Calculated properties

orthorhombic PbTiBa2O6 [Amm2] was studied in DFT (PBE) (remark: doubtful), where its direction-averaged hole mass mh (harmonic mean) equals 1.325 m_0. rhombohedral CdSnTe2 [R-3m] (in the unit cell of PbCdTe2) was studied in DFT (PBEsol), where its N(E) within ~0.2 eV of EF equals 0.265 states/eV per atom and its average vF equals 6.002 10⁵ m/s.